rhombohedral YOF [R-3m], Ca on Y's site by DD-RSH-CAM (remark: this charge state isn't settled) -> nearest-neighbour Ca–F distance, charge state +3 2.17 Å, Ca displacement from the ideal lattice site, charge state +3 0.57 Å